Computed values

formula & symmetry & system & functional & remark & result \\
\hline
AsCs3Te4(011) & Pnma, orthorhombic & - & r²SCAN+rVV10 & may be polar & E_surf 0.27 J/m^2 \\
KSnBi & P63mc & - & DFT (r2SCAN) & - & heat of formation -0.35 eV atom⁻¹ \\
F3MgO3SnV & Pmn21, orthorhombic & - & hybrid DFT (HSE06) & - & calculated minimum vertical gap between the valence and conduction bands 2.88 eV \\
Sb2Se5 & P21, monoclinic & - & hybrid DFT (HSE06) & - & calculated minimum vertical gap between the valence and conduction bands 1.09 eV \\
Ti2Ni-type Hf2Ni & - & - & DFT (r2SCAN) & - & density ρ 12.63 g/cc; decomposition energy (negative if stable) 41 meV atom⁻¹; cohesive energy Ec 6.09 eV atom⁻¹; N(EF) 0.87 per eV per atom \\
Al2LiO6Ta & R3, rhombohedral & temperature: 300, grain: 20 & Boltzmann equation in PET-MAD, on a structure that the potential relaxed and DFT didn't & - & off-diagonal share of the lattice thermal conductivity at 300 K in an MLIP-based BTE calculation 7.19 %; relative contribution of four-phonon processes to the scattering of heat-carrying modes at 300 K, from the Boltzmann transport equation with a machine-learned potential 3.3 %; Λ at κ_cum/κL = 0.5 (MLP-based phonon BTE, 300 K) 27.6 nm; κph(300 K) along a from Boltzmann transport with a machine-learned force field 6.95 W m⁻¹ K⁻¹; b-axis lattice thermal conductivity at 300 K (machine-learned interatomic potential, phonon BTE) 6.95 W m⁻¹ K⁻¹; lattice thermal conductivity along [001] at 300 K obtained by solving the BTE with MLIP force constants 6.40 W m⁻¹ K⁻¹ \\
ordered Sn0.25Ge0.25Si0.5 & I-42d, tetragonal & temperature: 300, mass of: Si, mass: 72.6 & Boltzmann equation in the hybrid HSE06, with Si's mass set to 72.6 & - & average lattice thermal conductivity at 300 K from the Boltzmann transport equation (HSE06, mass of one element changed) 34.64 W m⁻¹ K⁻¹; phonon thermal conductivity κph in the best heat-conducting direction at 300 K from HSE06 Boltzmann transport, with the mass of one atomic species altered 35.68 W m⁻¹ K⁻¹; HSE06 Boltzmann-transport lattice thermal conductivity κl along the poorest-conducting direction at 300 K after mass substitution on one element 32.55 W m⁻¹ K⁻¹; lattice thermal conductivity anisotropy ratio κ_max/κ_min at 300 K (BTE, HSE06, one element's mass changed) 1.10; directionally averaged lattice thermal conductivity of the isotopically pure crystal at 300 K from the Boltzmann transport equation using HSE06, with an altered atomic mass for one element 36.78 W m⁻¹ K⁻¹; average phonon linewidth-to-frequency ratio at 300 K from the HSE06 Boltzmann transport equation with the mass of one element altered 0.40 % \\
Lu4Mo5Re3 & R-3m, rhombohedral & - & DFT (r2SCAN) & - & cell volume per atom 18.6 Å³/atom \\